DFT results

MACE-MPA-0 (machine-learned potential) run on Ag₂Mn₂TiSe₆ (space group P3̄1m, trigonal) finished: bulk modulus K = 53 GPa
hybrid DFT (HSE06) run on WPt₄Ag₃ (space group I4/mmm, tetragonal) finished: bulk modulus K = 179 GPa
DFT (PBEsol) run on MnRu₃Ga₄ (space group P4/mmm, tetragonal), lattice fixed to that of MnFe₃Ga₄ finished: bulk modulus K = 328 GPa
DFT (PBEsol) run on IrCu₁₁ (space group C2/m, monoclinic) finished: bulk modulus K = 182 GPa
SevenNet-l3i5 (machine-learned potential) run on Sc₄AlSeS₂ (space group P2/m, monoclinic) finished: bulk modulus K = 81 GPa
r2SCAN+rVV10 run on ordered TiSe₁.₅Te₀.₅ (space group R3m, rhombohedral) finished: bulk modulus K = 36 GPa
SevenNet-l3i5 (machine-learned potential) run on KGaPbS₄ (space group I4̄, tetragonal), lattice fixed to that of KGaSnS₄ finished: bulk modulus K = 20 GPa
DFT (PBEsol) run on LaCu (space group P6₃/mmc, hexagonal) finished: bulk modulus K = 28 GPa
DFT (PBEsol) run on TaAg₃ (space group P6̄m2, hexagonal) finished: bulk modulus K = 142 GPa
DFT (PBEsol) run on In8Pb2AsP3 (space group Pm) finished: bulk modulus K = 53 GPa
EAM (force field) run on TiNi₅ (space group F4̄3m, cubic) finished: bulk modulus K = 134 GPa
DFT (r2SCAN) run on CrGa₁₂ (space group Im3̄, cubic) (remark: doubtful) finished: bulk modulus K = 83 GPa
SevenNet-l3i5 (machine-learned potential) run on Au₇Pt₂ (space group P3̄1m, trigonal) finished: bulk modulus K = 156 GPa
DFT (PBEsol) run on CrSn₁₂ (space group Im3̄, cubic) finished: bulk modulus K = 54 GPa
PET-OMat-S (machine-learned potential) run on RuNi3 (space group Pm-3m) finished: bulk modulus K = 206 GPa
DFT (PBEsol) run on CdSc₂O₄ (space group P4̄2m, tetragonal) finished: bulk modulus K = 76 GPa